First-principles data

Formula  Space group  System  Theory  Remark  Ionization potential [eV]
La2CoCuO6  R-3  (11-20) surface, 10.9 Å film  DFT (r2SCAN)  doubtful  5.52
ordered In0.6Al0.4P0.6Sb0.4(11-20)  R3m  8.4 Å slab  hybrid DFT (HSE06)  -  5.37
InAl3As2Sb2  R3m  (11-20) surface, 6.4 Å film  DFT (LDA)  -  5.19
TeAsI  P21/m  sheet, layer count 1  rMS-RPBEl  -  5.36
ordered Cd0.5Zn0.5S0.75Te0.25(11-20)  R3m  4.0 Å slab  WC  -  5.95
K2LiInAs2(010)  Cmce  7.8 Å slab  HSEsol  -  2.16
Sn2Ge3Se4Te  Cm  (010) surface, 4.1 Å film  DFT-PBEsol  -  4.81
SbSeCl  C2/m  sheet, N = 4 layers  r²SCAN+D3(BJ)  -  6.04
Rb2HgO2(110)  I4/mmm  8.7 Å slab  DFT (r2SCAN)  -  4.01
SrZnAsF(100)  P4/nmm  8.1 Å slab  TASK  -  3.50
Al2S2Se  C2/m  sheet, N = 2 layers  MGGAC  -  6.61
ordered CaSe0.8Te0.2(001)  I4/m  9.0 Å slab  hybrid DFT (HSE06)  -  5.24
BaScAuTe3  Cmcm  (110) surface, 4.2 Å film  DFT (r2SCAN)  doubtful: the cells may differ in a second way, such as a distortion that only some of them made, so their differences needn't come from the stated change  4.57
ZrS2I2  C2/m  sheet, 4 layers  r²SCAN+D3(BJ)-ATM  -  6.25
Cs5CuBi2(11-20)  R-3m  6.4 Å slab  HISS+SOC  -  1.53
Rb2NaMnF6(100)  I4/mmm  5.9 Å slab  hybrid DFT (HSE06)  -  6.96
B4PAsSb2(11-20)  R3m  7.0 Å slab  hybrid DFT (HSE06)  -  5.51
Bi2SO6  C2/c  (001) surface, 15.6 Å film  DFT (r2SCAN)  -  5.95
wolframite-type GaTaO4(010)  P2/c  5.6 Å slab  SOGGA  doubtful: the cells may differ in a second way, such as a distortion that only some of them made, so their differences needn't come from the stated change  7.32
SrCa2Te3(010)  Immm  12.8 Å slab  HSE03  -  4.96
Ca2SnTe3  P-3m1  (11-20) surface, 6.7 Å film  HISS  -  4.26
alpha-NaAlH4(101)  -  4.5 Å slab  DFT (LDA)  -  6.51
CsCuS(100)  Cmcm  10.5 Å slab  DFT (r2SCAN)  -  1.97
ScAlCl6  R3  sheet, N = 2 layers  DFT (r2SCAN)  -  8.38
KAuCdS2(010)  P2/c  21.4 Å slab  hybrid DFT (HSE06)  -  5.44
RbAgF2(10-10)  R-3m  5.9 Å slab  DFT (r2SCAN)  -  5.11
Ag2HgSiS3Te(010)  Cm  7.9 Å slab  vdW-DF3-opt1  -  6.00
ordered ZnS0.5Te0.5(11-20)  R3m  8.1 Å slab  DFT (LDA)  -  5.69
In2Ga2BAs5(010)  Cm  4.0 Å slab  HSEsol  -  5.69
Sn2InSbTe5  P21  sheet, N = 2 layers  rev-vdW-DF2  -  4.51
ordered Cd0.75Hg0.25S0.5Se0.5(11-20)  R3m  6.3 Å slab  DFT (r2SCAN)  -  5.90
Ag2TlAsS4(100)  I222  10.0 Å slab  v2-sregTM  doubtful: the cells may differ in a second way, such as a distortion that only some of them made, so their differences needn't come from the stated change  5.29